Simulation summary

formula & symmetry & case & method & remark & result & experiment \\
\hline
β-ZrNI & - & point defect V$_{\mathrm{Zr}}^{×}$, 24-atom cell, μ$_i$ = μ$_i$(pure element) & PBE+D3(BJ) & - & formation energy E$_f$ 9.62 eV & - \\
fluorite CaF$_2$ & - & - & RPBE & - & calculated largest energy gap near the Fermi level 7.806 eV; calculated energy separation between the highest filled and lowest empty states 7.806 eV & band gap 12.2 eV (fluorite, low temperature) \\
Ni$_3$Sn$_4$ & C2/m, no. 12 & (001) surface plane, t$_{film}$ = 15.3 Å & DFT-PBE & - & WF 4.28 eV & - \\
L21 ScCu$_2$In & - & point defect Pb$_{\mathrm{In}}$, 1 of 8 replaced & DFT-r2SCAN & doubtful & substitution energy E$_{sub}$ 0.57 eV & - \\
ordered CdS$_{0.2}$Te$_{0.8}$ & Cm, no. 8 & point defect I$_{\mathrm{Te}}$ (site 2 of 4), 1 of 12 replaced & DFT-PBEsol & doubtful & net spin magnetic moment per cell 0.481 μB; maximum local spin moment 0.025 μB & - \\
beta-Si$_3$N$_4$ & - & point defect V$_{\mathrm{N}}^{×}$ (site 1 of 2), cell size N$_{atoms}$ = 28 & vdW-DF & - & calculated largest energy gap near the Fermi level 2.267 eV; calculated energy separation between the highest filled and lowest empty states 0.000 eV & undoped Si3N4 (amorphous): band gap 5.0 eV (approximate value) \\
NbMoTe4 & P-6m2 & Sb substituting for Te (next to 3 Mo), under +2.4% of biaxial strain in the (0001) plane, 25% Sb & r2SCAN+rVV10 & doubtful & mean density of states in a window of roughly ±0.4 eV centred on E$_F$ 0.799 states/eV per atom & - \\
Si$_7$Ge$_6$Sn & Cm, no. 8 & point defect V$_{\mathrm{Si}}^{×}$ (site 7 of 7), cell size N$_{atoms}$ = 42 & DFT-PBE & - & average outward displacement of the defect's nearest neighbors -0.252 Å; maximum host-atom displacement 0.282 Å & - \\